Calculated properties

Compound & Symmetry & Theory & Result \\
\hline
Ba2ZnGa3Al4 & P-4m2 & r2SCAN & avg. Bader vol. (Ba) 26.1 Å^3; avg. Bader vol. (Zn) 22.5 Å^3; avg. Bader vol. (Ga) 28.3 Å^3; avg. Bader vol. (Al) 16.4 Å^3 \\
Y3TaPd12 intermetallic & No. 123 & r2SCAN & plasma frequency 3.45 eV; rms band velocity at the Fermi level 6.63 ×10⁵ m/s; product of resistivity and mean free path 28.8 ×10⁻¹⁶ Ω m²; minimum plasma frequency 3.43 eV; highest plasma frequency ωp in any direction 3.48 eV; resistivity × MFP along the best axis 27.0 ×10⁻¹⁶ Ω m² \\